Simulation summary

Ti2Se3 (space group R-3c, rhombohedral)
functional: DFT-LDA
density of states within about 0.2 eV of the Fermi level: 0.789 states/eV per atom

Ir3Al4(0001) surface (space group R-3m, rhombohedral), t_film = 13.5 Å
functional: DFT (PBEsol)
density of states within about 0.2 eV of the Fermi level: 0.438 states/eV per atom

Sc2Ni6Si(100) surface (space group C2/m, monoclinic), t_film = 8.3 Å
functional: HSE06 hybrid DFT
density of states within about 0.2 eV of the Fermi level: 0.438 states/eV per atom

Pd4Ag (space group Immm)
functional: r2SCAN meta-GGA
density of states within about 0.2 eV of the Fermi level: 1.598 states/eV per atom

CaTaGe(101) surface (space group P4/nmm, tetragonal), t_film = 3.6 Å
functional: r2SCAN+SOC
density of states within about 0.2 eV of the Fermi level: 0.834 states/eV per atom

CoPt2Ni3 (space group P-3m1), (10-10) surface, 6.8 Å film
functional: DFT (PBEsol)
density of states within about 0.2 eV of the Fermi level: 1.470 states/eV per atom
spin polarisation near the Fermi level: -66.67 %
largest spin moment on one atom: 1.994 μB

ScZr4Co5 (space group P4/mmm)
functional: DFT (PBEsol)
density of states within about 0.2 eV of the Fermi level: 0.883 states/eV per atom
spin polarisation near the Fermi level: 1.64 %
shear modulus (Hill average): 44.54 GPa
Young's modulus (Hill average): 120.4 GPa
elastic constant C11: 198.8 GPa
elastic constant C12: 101.7 GPa

Au4Ag3In2(100) surface (space group C2/m, monoclinic), t_film = 8.8 Å
functional: HSEsol
remark: doubtful
density of states within about 0.2 eV of the Fermi level: 0.258 states/eV per atom

Au4Cu2Zn3 (space group C2/m)
functional: r2SCAN meta-GGA
density of states within about 0.2 eV of the Fermi level: 0.266 states/eV per atom

Y2Pt6Al, (001) film, about 12 Å thick (on the ordered crystal's own axes)
functional: r2SCAN meta-GGA
density of states within about 0.2 eV of the Fermi level: 0.435 states/eV per atom

HfAgGe2 (space group P4/nmm), (100) surface, 3.8 Å film
functional: TASK
density of states within about 0.2 eV of the Fermi level: 0.428 states/eV per atom

Ni3Cu2Ga (space group Cmmm)
functional: r2SCAN+rVV10
density of states within about 0.2 eV of the Fermi level: 0.542 states/eV per atom

ordered Hf0.25Ti1.75N(010) surface (space group Imm2, orthorhombic), t_film = 10.4 Å
functional: r2SCAN+SOC
density of states within about 0.2 eV of the Fermi level: 0.682 states/eV per atom

BaAu5 (space group P6/mmm), (10-10) surface, 8.0 Å film
functional: HSE06 hybrid DFT
density of states within about 0.2 eV of the Fermi level: 0.477 states/eV per atom

Cu3In2(0001) surface (space group P-3m1, trigonal), t_film = 16.1 Å
functional: DFT (PBEsol)
density of states within about 0.2 eV of the Fermi level: 0.352 states/eV per atom

Cu5Sb, (010) surface slab, with a thickness of about 8 Å
functional: HISS
remark: doubtful
density of states within about 0.2 eV of the Fermi level: 0.148 states/eV per atom